DFT results

AlB2O6Sr (space group R-3) by DFT-LDA => density of states within about 0.2 eV of the Fermi energy 0.896 states/eV per atom
TiB (space group Pnma) by rVV10 => density of states within about 0.2 eV of the Fermi energy 0.514 states/eV per atom
Al3PtTi2 (space group Cmmm) by BLYP => density of states within about 0.2 eV of the Fermi energy 0.679 states/eV per atom
CGeSn8 (space group Cm) by hybrid DFT (HSE06) => density of states within about 0.2 eV of the Fermi energy 0.068 states/eV per atom
LaPt2Zn2 (space group I4/mmm) by DFT (r2SCAN) => density of states within about 0.2 eV of the Fermi energy 0.426 states/eV per atom
CdHg2Te3 (space group P-3m1), on the lattice of Hg2ZnTe3 by WC => density of states within about 0.2 eV of the Fermi energy 0.476 states/eV per atom
IrNiSnZr (space group R3m), +1.2% uniaxial strain along [11-20] by LDA (VWN) => density of states within about 0.2 eV of the Fermi energy 0.767 states/eV per atom, Fermi-surface average of vF 3.062 10⁵ m/s
As2CdSn (space group Cm) by HSEsol => density of states within about 0.2 eV of the Fermi energy 0.066 states/eV per atom
CrRu3 (space group Pmm2) by LDA (VWN) => density of states within about 0.2 eV of the Fermi energy 0.996 states/eV per atom, Fermi-surface average of vF 3.862 10⁵ m/s
PdTe2 (space group P-3m1), +2.25% shear strain between [0001] and [1-100] by hybrid DFT (HSE06) => density of states within about 0.2 eV of the Fermi energy 0.371 states/eV per atom, Fermi-surface average of vF 6.650 10⁵ m/s, energy relative to the unstrained structure 1.265 meV atom⁻¹, shearing stress (τ) 0.656 GPa
Ta2MoS5Se (space group Cm), +4.5% shear strain between [100] and [010] by HSE06+D3(BJ) => density of states within about 0.2 eV of the Fermi energy 0.447 states/eV per atom, energy relative to the unstrained structure 9.309 meV atom⁻¹, shearing stress (τ) 3.759 GPa
GeInN2Ti4 (space group P-6m2) by DFT (PBEsol) => density of states within about 0.2 eV of the Fermi energy 0.535 states/eV per atom
Nb2Ta2W3 (space group R-3m) by DFT-LDA => density of states within about 0.2 eV of the Fermi energy 0.776 states/eV per atom
B6La (space group Pm-3m) by DFT (r2SCAN) => density of states within about 0.2 eV of the Fermi energy 0.124 states/eV per atom, Hill shear modulus 138.7 GPa, Hill Young's modulus EH 331.0 GPa, second-order elastic constant C11 493.5 GPa, second-order elastic constant C12 23.46 GPa, second-order elastic constant C44 95.97 GPa; vs measured: Young's modulus 479 GPa (298 K), C11 453 GPa, C12 18.2 GPa (single crystal, 300 K, sound velocity), C44 90.1 GPa (single crystal, 300 K, sound velocity)
Hf3AuN (space group Pm-3m), +1% biaxial strain in the (110) plane by OFR2 => density of states within about 0.2 eV of the Fermi energy 0.528 states/eV per atom, energy relative to the unstrained structure 2.861 meV atom⁻¹, half-trace of the in-plane stress tensor (compression negative) 2.992 GPa
La (space group Im-3m) by vdW-DF2 => density of states within about 0.2 eV of the Fermi energy 3.216 states/eV per atom, Fermi-surface average of vF 2.562 10⁵ m/s
Sr4AuZn3 (space group Pmm2), -1% biaxial strain in the (001) plane by hybrid DFT (HSE06) => density of states within about 0.2 eV of the Fermi energy 0.674 states/eV per atom, energy relative to the unstrained structure 0.675 meV atom⁻¹, half-trace of the in-plane stress tensor (compression negative) -0.418 GPa
As4Ga2Sr3 (space group C2/m), +1% uniaxial strain along [010] by AM05 => density of states within about 0.2 eV of the Fermi energy 0.081 states/eV per atom
Fe2NbV3 (space group P4/mmm) by DFT (PBEsol) => density of states within about 0.2 eV of the Fermi energy 1.291 states/eV per atom, degree of spin polarisation around EF 33.34 %, maximum site-projected spin moment 0.923 μB
Ir2Ti2Y (space group I4/mmm) by GAM => density of states within about 0.2 eV of the Fermi energy 1.008 states/eV per atom
HfZr2Se3Te2S (space group Cm) by OFR2 => density of states within about 0.2 eV of the Fermi energy 0.109 states/eV per atom
AuGeSb (space group F-43m), +1% uniaxial strain along [110] by DFT (PBEsol) => density of states within about 0.2 eV of the Fermi energy 0.272 states/eV per atom, Fermi-surface average of vF 7.734 10⁵ m/s, energy relative to the unstrained structure 0.212 meV atom⁻¹, axial stress under uniaxial loading (tensile positive) 0.433 GPa
Mn3AsCl2Br (space group Pm) by DFT (PBEsol) => density of states within about 0.2 eV of the Fermi energy 0.670 states/eV per atom, degree of spin polarisation around EF -88.67 %, maximum site-projected spin moment 4.294 μB
InPb3Pd2 (space group Fmm2) by optB88-vdW => density of states within about 0.2 eV of the Fermi energy 0.400 states/eV per atom
GaTi2Zn (space group P4/mmm) by TM => density of states within about 0.2 eV of the Fermi energy 0.892 states/eV per atom, Fermi-surface average of vF 2.568 10⁵ m/s
Ir4P3Sr (space group P4/mmm) by HSEsol => density of states within about 0.2 eV of the Fermi energy 0.250 states/eV per atom
Rh4CuAl5 (space group P4/mmm), -2.4% biaxial strain in the (001) plane by DFT (r2SCAN) (remark: doubtful) => density of states within about 0.2 eV of the Fermi energy 0.236 states/eV per atom
N5Sn4 (space group C2/m) by hybrid DFT (HSE06) => density of states within about 0.2 eV of the Fermi energy 0.160 states/eV per atom
CeCu2Pb2 (space group I4/mmm) by DFT (r2SCAN) => density of states within about 0.2 eV of the Fermi energy 0.602 states/eV per atom, degree of spin polarisation around EF 49.06 %, maximum site-projected spin moment 1.017 μB
CoPt3 (space group P4/nmm), on the lattice of CoMn3 by BEEF-vdW => density of states within about 0.2 eV of the Fermi energy 1.083 states/eV per atom, degree of spin polarisation around EF -4.39 %
N3Ti4 (space group I4/mmm), at 2.5 GPa by DFT (PBEsol) => density of states within about 0.2 eV of the Fermi energy 0.527 states/eV per atom
Ga3Cd2 (space group R-3m) by r2SCAN-L (remark: doubtful) => density of states within about 0.2 eV of the Fermi energy 0.346 states/eV per atom